PBEsol gives Zr substituting for Y (Zr_Y) in YCuSe2 in P21/c, No. 14 (1 out of 8) (remark: doubtful) a M_tot per cell of 0.467 μB and a largest on-site spin moment of 0.205 μB.
MS-B86bl gives a neutral Si vacancy (site 2 of 4) in NbW3Si8 in P4/mmm (48-atom cell) a density of electronic states g(E) within roughly 0.4 eV on either side of the Fermi level of 0.275 states/eV per atom.
PET-OMAD-S (machine-learned potential) predicts that the (100) surface of Tl2HgGeTe4 in I-42m (12.5 Å film) has a surface energy σ of 0.2 J/m².
MGGAC predicts that a neutral Ar interstitial (Ar_i) in Zr2Ti2GeSi in P4mm, No. 99 (supercell of 24 atoms) has a density of electronic states g(E) within roughly 0.4 eV on either side of the Fermi level of 0.638 states/eV per atom.